Calculated properties

rhombohedral Ti5Al2C2N (space group R-3m)
functional: PBEsol
DOS within ~0.4 eV of EF: 0.385 states/eV per atom

tetragonal Ca2Ir4Ga3Al (space group P-4m2), Zn-for-Ga substitution (ZnGa) (4-fold site), sublattice concentration 1/12
functional: r2SCAN+SOC
DOS within ~0.4 eV of EF: 0.394 states/eV per atom

WMoAl2 (space group P4mm), neutral W vacancy, 32-atom cell
functional: r2SCAN+SOC
DOS within ~0.4 eV of EF: 0.470 states/eV per atom

Sr5Ga2Sn (space group Fmmm), neutral Ga vacancy, 32-atom cell
functional: HSE06
DOS within ~0.4 eV of EF: 0.631 states/eV per atom

orthorhombic TiIrSi (space group Pnma), neutral vacancy on the Ti sublattice (VTi), 24-atom supercell
functional: v2-sregTM
remark: doubtful: the average over energy may be far from the value at the Fermi level itself, and can even change the other way
DOS within ~0.4 eV of EF: 0.601 states/eV per atom

monoclinic La2Pt3Zn2 (space group P21/m), neutral La interstitial (La_i), 28-atom supercell
functional: r2SCAN
DOS within ~0.4 eV of EF: 0.504 states/eV per atom

orthorhombic La3IrAu (space group Cmcm), neutral Ir on the La site (IrLa) (4-fold site), 30-atom supercell
functional: PBEsol
DOS within ~0.4 eV of EF: 0.879 states/eV per atom

orthorhombic Ca2Ni3GaSi4 (space group C222), Ag-for-Ni substitution (AgNi) (4-fold site), sublattice concentration 1/9
functional: mBEEF
DOS within ~0.4 eV of EF: 0.347 states/eV per atom

hexagonal Ni2AgIn (space group P-6m2), Cu-for-Ag substitution (CuAg) (site 2 of 3), sublattice concentration 1/9
functional: OFR2
DOS within ~0.4 eV of EF: 0.970 states/eV per atom

orthorhombic Nb3SiN (space group Cmcm)
functional: HSE12s
remark: doubtful: the average over energy may be far from the value at the Fermi level itself, and can even change the other way
DOS within ~0.4 eV of EF: 0.349 states/eV per atom

orthorhombic TaNbMo2 (space group Pmmm)
functional: HSE06
DOS within ~0.4 eV of EF: 0.617 states/eV per atom

anti-CdI2-type Ti2O (space group P-3m1), H-for-O substitution (HO), sublattice concentration 1/9
functional: LDA
DOS within ~0.4 eV of EF: 0.532 states/eV per atom

monoclinic Sc3GeTe2 (space group C2/c)
functional: HSE06
DOS within ~0.4 eV of EF: 0.324 states/eV per atom

tetragonal AgCuGa4 (space group P4/mmm), Pb-for-Ag substitution (PbAg), sublattice concentration 1/4
functional: LDA
DOS within ~0.4 eV of EF: 0.297 states/eV per atom

delta-Pd2Al3, Ge-for-Pd substitution (GePd), Ge doping level: 5.56%
functional: LDA
DOS within ~0.4 eV of EF: 0.223 states/eV per atom

tetragonal CuHf2Bi3 (space group P-4m2), As-for-Bi substitution (AsBi) (8-fold site), sublattice concentration 1/12
functional: r2SCAN
DOS within ~0.4 eV of EF: 0.527 states/eV per atom

Mg3Y3PdAuCu (space group P3), neutral Au interstitial, 27-atom cell
functional: HSE06
DOS within ~0.4 eV of EF: 0.591 states/eV per atom

tetragonal Ru2CoNi2Al5 (space group P4/mmm)
functional: PBEsol
DOS within ~0.4 eV of EF: 0.495 states/eV per atom
degree of spin polarisation around EF: 3.46 %
largest local spin magnetic moment μ_spin: 0.450 μ_B

cubic V4N (space group Pm-3m)
functional: r2SCAN
DOS within ~0.4 eV of EF: 1.086 states/eV per atom
elastic modulus C11: 245.2 GPa
elastic modulus C12: 240.2 GPa
elastic modulus C44: -44.34 GPa

tetragonal MoRu4Al3 (space group P4/mmm), neutral vacancy on the Al sublattice (VAl) (site 2 of 3), 32-atom supercell
functional: r2SCAN
DOS within ~0.4 eV of EF: 0.527 states/eV per atom

Rh3Sn (space group I4/mmm), Cd substituting for Sn, 1 in 8
functional: PBEsol
DOS within ~0.4 eV of EF: 1.068 states/eV per atom

B20 NiSi, Ga-for-Si substitution (GaSi), Ga doping level: 6.25%
functional: PBEsol
DOS within ~0.4 eV of EF: 0.341 states/eV per atom

TaTi5Fe2 (space group P-4m2)
functional: HISS
remark: doubtful: it relaxed to a cell whose proportions differ from the given one's by over 8%
DOS within ~0.4 eV of EF: 0.804 states/eV per atom
Ta3Fe–Ti3Fe mixing energy (Pm-3n endmembers as reference): -40.3 meV/atom

HfTi4NbN6 (space group Pm)
functional: HSE03
DOS within ~0.4 eV of EF: 0.327 states/eV per atom

Y6RuIn2 (space group P-62m)
functional: optB88-vdW
DOS within ~0.4 eV of EF: 1.258 states/eV per atom

rhombohedral Hf2Ti2C3N (space group R-3m)
functional: rev-vdW-DF2
DOS within ~0.4 eV of EF: 0.242 states/eV per atom

tetragonal La2Pd3AlSi4 (space group P-4m2), neutral La on the Pd site (LaPd) (5-fold site), 30-atom supercell
functional: MN15-L
DOS within ~0.4 eV of EF: 0.387 states/eV per atom

Mg2YGe2 (space group I4/mmm), La substituting for Y, 1 in 5
functional: PBEsol
DOS within ~0.4 eV of EF: 0.405 states/eV per atom

Fe5Co3B4 (space group Cm), Ni substituting for Fe (site 4 of 5), 1 in 15
functional: HISS
DOS within ~0.4 eV of EF: 0.225 states/eV per atom
degree of spin polarisation around EF: 1.07 %
net spin magnetization integrated over the cell: 52.93 μ_B
largest local spin magnetic moment μ_spin: 3.180 μ_B

monoclinic La5Pd5Zn2 (space group C2/m), neutral vacancy on the Zn sublattice (VZn), 36-atom supercell
functional: r2SCAN
DOS within ~0.4 eV of EF: 0.653 states/eV per atom

monoclinic InGa5N5As (space group Cm), neutral vacancy on the N sublattice (VN) (site 1 of 5), 36-atom supercell
functional: r2SCAN+D3(BJ)-ATM
DOS within ~0.4 eV of EF: 0.102 states/eV per atom

hexagonal Y10In3Te3 (space group P-62m), S-for-Te substitution (STe), sublattice concentration 1/6
functional: TASK
DOS within ~0.4 eV of EF: 0.551 states/eV per atom